[r2SCAN] (0 1 0) LuH2O2Cl surface (No. 11), 6.9 Å slab: IP = 7.5 eV
[LDA] (11-20) Pb3Sn2Se4Te surface (No. 160), 6.5 Å slab: IP = 4.8 eV
[PBEsol] (11-20) CaAlAsO surface (No. 186), 9.7 Å slab: IP = 4.7 eV
[r2SCAN+D3(BJ)-ATM] MgTiN2 (R-3m), (11-20) surface, 7.5 Å film: IP = 4.2 eV
[HISS] WSTe, Bi substituting for Te in a sheet, 1 in 12 (remark: doubtful): IP = 5.3 eV
[PBEsol] (0 1 0) Bi3AsTe3 surface (No. 11), 4.3 Å slab: IP = 4.7 eV
[HLE17] TiS3 (No. 63), 2D sheet, 2-layer-thick film: IP = 6.9 eV
[PBEsol] (0 1 0) Mg2Zn3SSe4 surface (No. 8), 8.1 Å slab: IP = 6.0 eV
[r2SCAN] Mn2CoO6 (P-31m), sheet, 1 layer: IP = 8.5 eV
[HSE12] TeSe2, sheet: IP = 6.1 eV
[optB88-vdW] (0 0 1) SrAg2GeS4 surface (No. 23), 3.8 Å slab: IP = 5.8 eV
[r2SCAN+SOC] Y2ScN3 (P-3m1), (11-20) surface, 10.0 Å film: IP = 3.1 eV
[PBEsol+D3(BJ)] (11-20) BaSrPBr surface (No. 160), 9.0 Å slab: IP = 3.3 eV
[r2SCAN] (1 0 1) CdTe surface (No. 136), 11.9 Å slab: IP = 5.7 eV; vs experiment: CdTe (phase not stated): ionisation energy = 5.78 eV (photothreshold)
[AM05] (0 1 0) Rb2TiBr4I2 surface (No. 12), 3.7 Å slab: IP = 5.6 eV
[HISS] (0 1 0) ordered Mg0.2Zn0.8O surface (No. 71), 4.3 Å slab: IP = 6.3 eV
[vdW-DF-cx] MnGa2O4 (C2/m), (010) surface, 7.5 Å film (remark: not the ground state): IP = 4.4 eV
[HSE06] (0 1 0) Sc2Te3 surface (No. 12), 6.1 Å slab: IP = 5.2 eV
[mBEEF] (0 0 1) KLiCu2Cl4 surface (No. 23), 12.0 Å slab (remark: doubtful: the result may owe much to the strain of another method's geometry): IP = 5.6 eV
[r2SCAN] In2Ga4Te5Se, sheet (remark: doubtful): IP = 5.3 eV
[PBEsol] (1 0 1) Rb2Hg2SnI4 surface (No. 139), 6.3 Å slab: IP = 4.4 eV
[HISS] CoSeBr (No. 12), 2D sheet, 3-layer-thick film: IP = 6.7 eV
[r2SCAN+D3(BJ)] LaPtI, 2D sheet: IP = 5.4 eV
[r2SCAN] (10-10) MgPb2Se3 surface (No. 164), 7.2 Å slab: IP = 5.0 eV
[HSE06] Rb2CdFCl3 (Immm), (010) surface, 12.9 Å film: IP = 7.1 eV
[HSEsol] InSbSeTe2, 2D sheet (remark: doubtful): IP = 5.9 eV
[PBEsol] (1 1 0) K3NbSe2Te2 surface (No. 42), 12.1 Å slab: IP = 5.2 eV
[LDA] ordered GaTe0.5Se0.5 (No. 62), 2D sheet, 1 layer thick: IP = 5.6 eV
[PBEsol] (0 1 0) Ga2Ge2O7 surface (No. 12), 8.5 Å slab: IP = 7.9 eV
[PBEsol+D3(BJ)] (1 1 0) antifluorite Li2O surface, 11.3 Å slab: IP = 5.0 eV
[vdW-DF2] (0 1 0) CsTlCu2Cl4 surface (No. 23), 7.9 Å slab: IP = 6.4 eV
[LDA] CaMgF4 (C2/c), (110) surface, 9.6 Å film: IP = 7.7 eV